Simulation summary

trigonal Hf4CoBaK3O12 (10-12) (P3m1) / r2SCAN+rVV10 (remark: may be polar) / surface formation energy 1.14 J/m^2
tetragonal copper beryllium gallium telluride CuBe2GaTe4 (102) (I-4) / r2SCAN+rVV10 / surface formation energy 0.55 J/m^2